[r2SCAN molecular dynamics] α-cristobalite SiO2(101) with 4.9 F per nm², one impact of a neutral 50 eV Ar atom, incident along the normal, aimed at a point 0.1 Å from the highest Si atom, on a line that passes 0.72 Å from F 1.3 Å above the top and 0.10 Å from Si 0.1 Å below the top, slab at 0 K (remark: not checked against measurements; one trajectory, not a mean): number of slab bonds broken and not re-formed between the remaining atoms after relaxation = 1, newly formed bond count in the slab among the atoms that remain, after relaxation = 2
[r2SCAN molecular dynamics] m-HfO2(-111) fluorinated to 18.3 F atoms/nm², one impact of a neutral 50 eV Ar atom, incident along the normal, on a line that passes 1.88 Å from F 1.8 Å above the top and 1.18 Å from F 1.2 Å above the top, slab at 0 K (remark: not checked against measurements; one trajectory, not a mean): number of slab bonds broken and not re-formed between the remaining atoms after relaxation = 6, newly formed bond count in the slab among the atoms that remain, after relaxation = 3
[r2SCAN molecular dynamics] bare MgO(100), one impact of a neutral 25 eV Ar atom, incident along the normal, aimed at a point 0.1 Å from the highest atom, which is O, on a line that passes 0.09 Å from O at the top and 0.10 Å from Mg 2.1 Å below the top, slab at 0 K (remark: not checked against measurements; one trajectory, not a mean): residual broken-bond count in the slab = 0.00
[RPBE molecular dynamics] clean TiN(100) surface, one impact of a neutral 35 eV Ar atom, 0° incidence, aimed 0.1 Å from the midpoint of the widest opening between the uppermost atoms, line of flight 1.40 Å from a top-layer N atom and 1.58 Å from a second top-layer N atom, T_slab = 0 K (remark: not checked against measurements; one trajectory, not a mean): residual broken-bond count in the slab = 0.00